DFT results

bare Si0.5Ge0.5(100) slab with surface dimers buckled in a p(2 × 2) pattern, surface Ge atom (bonded to 3 Si, and to Ta of the adsorbate; 0.4 Å below the adsorbate-free surface's top heavy atom) beside intact adsorbed TaCl5, adsorbed at a surface density of 0.82 × 10¹⁴ per cm² by r2SCAN+rVV10 (remark: one random arrangement of the alloy; partly dissociated, with a bond stretched by over 18%) → shortest bond length Ge-Si 2.40 Å, longest bond length Ge-Si 2.42 Å, bond length Ge-Ta (to the adsorbate) 2.73 Å